- silver aluminium sulfide (AgAlS2) (space group R-3m, no. 166), +1% (0001) biaxial strain: rev-vdW-DF2 energy relative to the unstrained cell 1.523 meV/atom, mean in-plane stress, positive in tension 1.317 GPa